Within HSE06 on r2SCAN geometries, an O atom (bonded to 1 In, 1 Ga and 1 Zn; to 1 In, 2 Ga and 1 Zn without the defect; 2.80 Å from the defect) at interstitial H (charge -1; as H on metal; nearest metals Ga at 1.9 Å, In at 2.0 Å, Zn at 2.5 Å, In at 3.0 Å and In at 3.1 Å) in amorphous InGaZnO_x (In/Ga/Zn molar ratio 2/1/1) (remark: such values missed their lab check; a learned potential made the glass; usually not the lowest form at this charge) is found to have a NQCC C_Q for ¹⁷O of 4.24 MHz.
Within r²SCAN, an O atom (bonded to 2 In, 1 Ga and 1 Zn; 3.04 Å from the defect) at interstitial H (charge -1; as a hydroxyl; nearest metals Ga at 2.5 Å, In at 2.6 Å, In at 2.9 Å, Ga at 2.9 Å and In at 3.0 Å) in low-density a-InGaZnO4 (ρ = 5.24 g/cm³) (remark: such values missed their lab check; a learned potential made the glass; metals trap two of the electrons, and in HSE06 such forms are almost never as stable as charge +1; includes a lasting rearrangement of the glass) is found to have a NQCC C_Q for ¹⁷O of -2.81 MHz and an electric field gradient asymmetry parameter of 0.57.
An O atom (bonded to 3 In at 2.07 to 2.14 Å) in amorphous InGaZnO_x (In/Ga/Zn molar ratio 3/1/2) (sample 4, generated by quenching, no defect introduced) was studied in HSE06 on r2SCAN geometries (remark: such values missed their lab check; a learned potential made the glass), where its NQCC C_Q for ¹⁷O equals 2.85 MHz.
An O atom (bonded to 2 Ga and 1 Zn at 1.83 to 2.03 Å) (the higher in coupling of 2 such) in amorphous In-Ga-Zn oxide (In:Ga:Zn = 1:3:2) (defect-free, quenched sample 1) was studied in r2SCAN with semicore states (remark: such values missed their lab check; a learned potential made the glass), where its NQCC C_Q for ¹⁷O equals 5.31 MHz.